At the r2SCAN level, Y2O6Se (space group I41/acd, tetragonal) shows an electron effective mass m* of 0.84 m_0. At the r2SCAN level, BaZr(BO3)2 (space group R-3c) shows an electron effective mass m* of 1.60 m_0. At the r2SCAN+rVV10 level, C8H11BF4N6O2 (space group P-1) shows an electron effective mass m* of 7.90 m_0. At the r2SCAN level, Cu2Na3RbP2 (space group Pm, monoclinic) shows an electron effective mass m* of 0.27 m_0. At the r2SCAN level, DyAgSe2 (space group P212121) shows an electron effective mass m* of 0.87 m_0. At the r2SCAN+rVV10 level, C15H18O7 (space group P21, monoclinic) shows an electron effective mass m* of 25.00 m_0. According to r2SCAN, VNaIO6 (space group P312, trigonal) has an electron effective mass m* of 7.80 m_0. At the r2SCAN+rVV10 level, KCsGeSe2S (space group C2/m, monoclinic) shows an electron effective mass m* of 0.98 m_0.